Simulation summary

Formula; Space group; Theory; Unscreened plasma frequency [eV]; Fermi velocity v_F (rms) [×10⁵ m/s]; Figure of merit ρ_0λ [×10⁻¹⁶ Ω m²]; Smallest intraband plasma frequency [eV]; Plasma frequency along the direction where it is highest [eV]; ρ_0λ along the best axis [×10⁻¹⁶ Ω m²]
orthorhombic LaCu5Ga7; Imm2; r²SCAN; 4.96; 7.80; 16.3; 4.72; 5.27; 14.3
Ca2AuSb; Amm2; r2SCAN+rVV10; 1.24; 2.21; 78.3; 0.86; 1.49; 61.9